Calculated properties

When orthorhombic Ga6AlCN6 (space group #20) (far configuration) is calculated with r2SCAN+D3(BJ)-ATM (remark: doubtful: the moment doesn't fit the electron count, so bands are partly filled on this k-mesh), the calculated widest gap near the Fermi level is 1.994 eV and the calculated gap between filled and empty levels is 0.000 eV.
We ran HISS on a (11-20)-oriented surface of hexagonal Ru3Ni (space group #187) (6.7 Å slab) and found that its calculated band gap is 0.0 eV.
We ran SCAN on orthorhombic SrSn2O3 (space group #63) and found that its volume is 19 Å³ per atom.
When La3Ag2Zn (space group P4/mmm) is calculated with PET-OMAD-S (machine-learned potential) (remark: doubtful: it relaxed to a cell whose proportions differ from the given one's by over 8%), the volume is 26 Å³ per atom.
When a (10-10)-oriented surface of hexagonal Sr6ZnBi2 (space group #189) (15.3 Å slab) is calculated with HSE12 (remark: doubtful: it includes the strain energy of another functional's geometry), the surface energy is 0.4 J/m².
We ran GAM on a thin (100)-oriented layer of Ca2Cu2Ga (t ≈ 8 Å, outermost Ca atoms replaced with Mg) and found that its work function is 4.0 eV.
When the (11-20) surface of TaMo2CN2 (space group P-6m2) (7.2 Å film) is calculated with GGA-PBEsol, the work function is 4.5 eV.
When a (101)-oriented surface of tetragonal Y3Pt2Ni (space group #123) (13.0 Å slab) is calculated with optB86b-vdW, the calculated band gap is 0.0 eV.
When hexagonal KAg2 (space group #194) is calculated with HSE12, the density of states within about 0.4 eV of the Fermi level is 0.263 states/eV per atom.
We ran BEEF-vdW on a neutral vacant selenium site (site 4 of 7) in trigonal ordered PtS0.25Se1.75 (space group #156) (36 atoms/cell) and found that its density of states within about 0.4 eV of the Fermi level is 0.252 states/eV per atom.
When a sheet of HPbOI (space group C2/m) (3 layers) is calculated with r2SCAN+rVV10, the height between the outermost atoms is 17.75 Å and the mean spacing of the layers is 6.786 Å.
We ran rVV10 on a neutral Cl vacancy (3-fold site) in NaAgCl6 (space group P-1) (32-atom cell, from the pure elements) and found that its defect formation energy is 1.1 eV.
We ran r2SCAN+SOC on Ca3SiO (space group Pm-3m) and found that its calculated gap between filled and empty levels is 0.167 eV.
We ran r²SCAN on triclinic Mn2Fe5 (space group #2) and found that its energy of formation is 0.1 eV per atom.
We ran HSE on a tantalum dopant on an yttrium site in hexagonal Y2NbIr3 (space group #194) (1/12 substitution) (remark: doubtful: it includes the strain energy of another functional's geometry) and found that its substitution energy is 1.7 eV.
When neutral interstitial lithium in cubic Cs2RbFeF6 (space group #225) (30-atom cell, μ_i = μ_i(pure element)) is calculated with vdW-DF2 (remark: doubtful: it includes the strain energy of another functional's geometry), the defect formation energy is -2.1 eV.
When tetragonal LaRhNP (space group #129) is calculated with mBEEF, the density of states within about 0.2 eV of the Fermi level is 0.405 states/eV per atom.
When Pd3Ag2Sn (space group P2/m) is calculated with HSE, the density of states within about 0.4 eV of the Fermi level is 0.262 states/eV per atom.
We ran GGA-PBEsol on a neutral vacant platinum site (next to 8 Pt, 2 Ti and 2 Y) in tetragonal YTiPt6 (space group #123) (32 atoms/cell) and found that its density of states within about 0.4 eV of the Fermi level is 0.470 states/eV per atom.
When the (001) surface of TlFeBr4 (space group Pnna) (5.1 Å film) is calculated with HSE (remark: not the ground state), the surface energy is 0.0 J/m².
When tetragonal NbVRu2 (space group #123) is calculated with HSE12s, the density of states within about 0.4 eV of the Fermi level is 0.620 states/eV per atom.
When a neutral gallium-on-indium antisite defect in a sheet of InGa3Se3S (32-atom cell, μ_i = μ_i(pure element)) is calculated with GGA-PBEsol, the defect formation energy is -0.3 eV.
We ran vdW-DF-cx on cubic Sc4Ir7Ge6 (space group #229) and found that its density of states within about 0.4 eV of the Fermi level is 0.399 states/eV per atom.
We ran BLYP on a platinum dopant on a gold site (next to 6 Au and 8 La) in tetragonal La2Au3 (space group #139) (1/15 substitution) and found that its density of states within about 0.4 eV of the Fermi level is 0.632 states/eV per atom.